When orthorhombic BaSrHfTiO6 in Pmm2, #25 is calculated with TASK (remark: doubtful), the directionally averaged hole effective mass (harmonic mean) is 1.201 m_e.

When Na3BN2 in P21/c (-0.8% biaxial strain in the (100) plane) is calculated with r²SCAN, the directionally averaged hole effective mass (harmonic mean) is 3.108 m_e.

When SnCl4 in P2/c (+1.6% biaxial strain in the (001) plane) is calculated with PBE+D3(BJ) (remark: doubtful), the directionally averaged hole effective mass (harmonic mean) is 2.318 m_e.

When orthorhombic BaCaOS in Cmcm, #63 is calculated with r²SCAN (remark: doubtful), the directionally averaged hole effective mass (harmonic mean) is 0.926 m_e.